First-principles data

crystal  case  theory  remark  result
the reaction CH3CH(CH3)CH2C(CH3)CH3* → CH3CH(CH3)CHC(CH3)CH3* + H* on Ru(10-11)  -  r²SCAN+rVV10//rev-vdW-DF2  the same calculation in rev-vdW-DF2 missed its lab check  activation energy from the adsorbed reactant 0.01 eV
reaction IrF* → Ir* + F* on Ir(111) precovered with 3.9 CO per nm²  in-plane cell area 1.03 nm²  RPBE//rev-vdW-DF2  the top lies below the separated reactants or products  activation energy from the adsorbed reactant 1.45 eV; reverse activation barrier from the separately adsorbed products -0.11 eV; change in transition-state energy from the clean surface, with both energies relative to the gas 0.50 eV
surface reaction MoO₂Cl₂_ads → MoO₂Cl_ads + Cl_ads on Mo(321) with 10.8 × 10¹⁴ cm⁻² of preadsorbed O  in-plane cell area 1.11 nm²  optB88-vdW//rev-vdW-DF2  the same calculation in rev-vdW-DF2 missed its lab check on clean surfaces' barriers; the layer rearranges into a higher form than its reference, and a lower one may exist; an adsorbed state may be short-lived; further bonds break past the saddle  activation energy from the adsorbed reactant 0.18 eV
reaction Ti(N(CH3)2)4* → Ti(N(CH3)2)3* + N(CH3)2* on Si-terminated C54-TiSi2(111) precovered with 8.8 Si per nm²  in-plane cell area 1.82 nm²  rev-vdW-DF2  this method missed its lab check on clean surfaces' barriers; the barrier may be far too high, as the path may not begin at the reactant's lowest pose; the search may have missed a lower arrangement of the layer; DFT didn't follow the whole path  activation energy from the adsorbed reactant 0.84 eV; saddle-point energy with respect to the gaseous reactant -0.83 eV